DFT results

1. reaction MoHCp(CO)3* → MoH(CO)3* + (Cp)* on Mo(110) precovered with 9.1 CO per nm², simulation cell of 1.75 nm² in the surface plane: optB88-vdW//rev-vdW-DF2 (remark: the same calculation in rev-vdW-DF2 missed its lab check on clean surfaces' barriers; only an estimate, as no saddle converged; the clean surface's value is doubtful) transition-state energy relative to that on the clean surface, both referenced to the gas phase 3.98 eV
2. the reaction Rh(CH2CHCH2)(CO)2* + O* → Rh(CH2CHCH2)(CO)* + CO2* on Rh(111) precovered with 7.9 O per nm², 1.01 nm² cell: optB88-vdW//rev-vdW-DF2 (remark: the same calculation in rev-vdW-DF2 missed its lab check on clean surfaces' barriers; the layer rearranges into a higher form than its reference, and a lower one may exist; the search may have missed a lower arrangement of the layer; the clean surface's value is doubtful) transition-state energy relative to that on the clean surface, both referenced to the gas phase 1.96 eV
3. the reaction Ru(C2H5)Cp(CO)2* → Ru(cyclo[CCHCHCHCH])(C2H5)(CO)2* + H* on Ru(10-15) precovered with 1.8 (Cp) per nm², 1.69 nm² cell: RPBE//rev-vdW-DF2 (remark: it binds differently on the clean surface) transition-state energy relative to that on the clean surface, both referenced to the gas phase 0.77 eV